monoclinic indium sulphide (In2S3) in Cc / r2SCAN / median optical transition energy E_med: 5.971 eV
orthorhombic copper zinc silicon selenide (Cu2ZnSiSe4) in Fmm2 / HSE06 / median optical transition energy E_med: 6.064 eV
tetragonal indium orthotantalate (InTaO4) in I41md / SCAN / median optical transition energy E_med: 7.434 eV
ST12 elemental silicon / HSE06 / median optical transition energy E_med: 3.746 eV